DFT results

- TaMoRh8 (Cmmm, no. 65), -1% biaxial strain parallel to (001): hybrid DFT (HSE06) calculated bandgap energy 0.0 eV
- Ni5In3 (Cmmm): DFT (PBEsol) bulk modulus 154 GPa
- CaHgSn (P63/mmc, no. 194): DFT (r2SCAN) (remark: doubtful: it relaxed to a cell whose proportions differ from the given one's by over 8%) density of states N(E) averaged over approximately EF ± 0.2 eV 0.175 states/eV per atom
- CdZn5 (P-62m, no. 189): DFT (r2SCAN) average volume per atom 16 Å3/atom